First-principles data

pristine Cu(100), ordered monolayer of the carboxylic acid C11H5F17O2 (R-COOH → RCOO* + ½ H2, R = 1H,1H,2H,2H-perfluorodecyl), 2.25 molecules per nm², 1 per cell by rev-vdW-DF2 (remark: this kind of calculation missed its lab check) => molecular layer thickness, taken as the vertical distance from the uncoated surface's top atom to the layer's top atom, H not counted 10.8 Å